Simulation summary

r²SCAN gives W2RuPt3Ni2 [Fmmm] a mean interatomic distance between platinum and its 12 nearest neighbouring atoms of 2.704 angstrom.
r²SCAN gives Hf2PdPt3Au2 [C222] a mean interatomic distance between platinum and its 12 nearest neighbouring atoms of 2.865 angstrom.
r²SCAN gives Ti3Co6Ni2Pt intermetallic [C2/m] (remark: doubtful) a mean interatomic distance between platinum and its 12 nearest neighbouring atoms of 2.597 angstrom and a mean interatomic distance between nickel and its 12 nearest neighbouring atoms of 2.563 angstrom.
r²SCAN predicts that Ta4Pd3Pt3 intermetallic [Cmmm] has a mean interatomic distance between platinum and its 12 nearest neighbouring atoms of 2.832 angstrom.